Calculated properties

VSi<sub>2</sub>, (001)-oriented film, about 10 Å thick
functional: rVV10
work function φ: 4.3 eV

MnPdGe, (10-10)-oriented film, about 10 Å thick, with Ni for the outermost Pd
functional: PBEsol
work function φ: 4.6 eV

TaMoSe<sub>4</sub>, niobium at the tantalum position (NbTa) in a sheet, 16.7% Nb
functional: PBE
work function φ: 5.4 eV

hexagonal CdIn<sub>3</sub>(0001) surface in P6<sub>3</sub>/mmc, hexagonal, 13.5 Å film
functional: PBEsol
work function φ: 3.9 eV